PBEsol on r2SCAN geometries predicts that a zirconium dopant on a silicon site in niobium disilicide (No. 180) (Δμi ≤ 0 and vacancy E_f ≥ 0 as the only bounds on the rich limits, no limits from other compounds) (remark: not checked against measurements) has a solution energy (Nb-rich, Zr from bulk Zr) of 1.06 eV and a solution energy (Si-rich, Zr from bulk Zr) of 2.05 eV.
r²SCAN predicts that a rhodium dopant on a tantalum site in tantalum(III) nitride (No. 187) (Δμi ≤ 0 and vacancy E_f ≥ 0 as the only bounds on the rich limits, no limits from other compounds) (remark: not checked against measurements) has a solution energy (Ta-rich, Rh from bulk Rh) of 3.77 eV and a solution energy (N-rich, Rh from bulk Rh) of 1.12 eV.
r²SCAN predicts that a chromium dopant on a titanium site in pentatitanium trisilicide (No. 193) (most stable of the symmetry-inequivalent sites, chemical-potential limits from the pure elements or the onset of spontaneous vacancies, other compounds neglected) (remark: not checked against measurements) has a solution energy (Ti-rich, Cr from bulk Cr) of 0.74 eV and a solution energy (Si-rich, Cr from bulk Cr) of -0.57 eV.
RPBE on rescaled r2SCAN geometries predicts that He trapped at a vacancy of Si in Ni3Si (Pm-3m) (He next to 12 Ni, including the vacancy's formation, He taken from He gas, removed Si referred to the pure element) (remark: not checked against measurements) has a solution energy (without zero-point energy) of 5.02 eV and a solution energy (with zero-point energy from r2SCAN) of 5.09 eV.